Computed values

With PBE+D3(BJ), we obtain for ZrMoS₄ in No. 59 a unit cell dimension a of 3.317 angstrom, a length of lattice vector b of 11.75 angstrom and a unit cell dimension c of 5.861 angstrom.

Calculations on a Pb substitutional on Al in GaAlO₃ in No. 161 (1 in 8) with GGA-PBEsol yield a unit cell dimension a of 4.975 angstrom, a unit cell dimension c of 13.39 angstrom, an average nearest-neighbor distance at the 6-coordinate dopant site of 2.243 angstrom and a ΔV/V (per-atom volumes) of 4.978 %.

With GGA-PBE, we obtain for PdNiSi₂ in No. 26 a unit cell dimension a of 3.399 angstrom, a length of lattice vector b of 5.929 angstrom and a unit cell dimension c of 5.410 angstrom.

Calculations on Zr₅SiSb₃ in No. 193 with DFT-LDA yield a unit cell dimension a of 8.497 angstrom, a unit cell dimension c of 5.735 angstrom, a theoretical density of 7.867 g cm⁻³, a nearest-neighbor distance averaged over all atoms of 2.788 angstrom and an average nearest-neighbor distance around Si (CN = 8) of 2.697 angstrom. Experimentally, it has a = 8.569, c = 5.793 Å (Mn5Si3 type, Si-filled).

With r²SCAN, we obtain for In₂GaPSb₂ in No. 119 a unit cell dimension a of 4.377 angstrom, a unit cell dimension c of 18.65 angstrom, a theoretical density of 5.335 g cm⁻³, a nearest-neighbor distance averaged over all atoms of 2.632 angstrom and an average nearest-neighbor distance around In (CN = 4) of 2.701 angstrom.

With GGA-PBE, we obtain for ScInAlN₃ in No. 156 a unit cell dimension a of 3.143 angstrom and a unit cell dimension c of 15.44 angstrom.

With r²SCAN, we obtain for AlSb in F-43m a unit cell dimension a of 6.183 angstrom. Experiment gives it a = 6.136 Å (sphalerite, 298 K).

With r²SCAN, we obtain for a Ce substitutional on Ge (site 3 of 5) in ordered Si₀.₅Ge₂.₅N₄ in No. 6 (10% Ce) a unit cell dimension a of 8.021 angstrom, a length of lattice vector b of 3.106 angstrom, a unit cell dimension c of 8.271 angstrom, an average nearest-neighbor distance at the 4-coordinate dopant site of 2.121 angstrom and a ΔV/V (per-atom volumes) of 4.697 %.

With PBE+D3(BJ), we obtain for MoSTe in No. 156 a unit cell dimension a of 3.311 angstrom and a unit cell dimension c of 25.68 angstrom.

With GGA-PBEsol, we obtain for a N substitutional on O (site 2 of 3) in beta-magnesium sulfate (3.12% N) a unit cell dimension a of 8.626 angstrom, a length of lattice vector b of 6.690 angstrom, a unit cell dimension c of 4.767 angstrom, a mean dopant–nearest-neighbour distance of 1.562 angstrom and a ΔV/V (per-atom volumes) of 0.794 %.

Calculations on TaReS₂Te₂ in No. 44 with GGA-PBEsol yield a unit cell dimension a of 7.024 angstrom, a length of lattice vector b of 7.451 angstrom, a unit cell dimension c of 10.19 angstrom, a theoretical density of 8.550 g cm⁻³, a nearest-neighbor distance averaged over all atoms of 2.499 angstrom and a closest atom–atom distance of 2.362 angstrom.

With GGA-PBEsol, we obtain for ordered InP₀.₆As₀.₄ in No. 160 a unit cell dimension a of 4.216 angstrom, a unit cell dimension c of 51.65 angstrom, a theoretical density of 5.117 g cm⁻³, a nearest-neighbor distance averaged over all atoms of 2.568 angstrom and a closest atom–atom distance of 2.547 angstrom.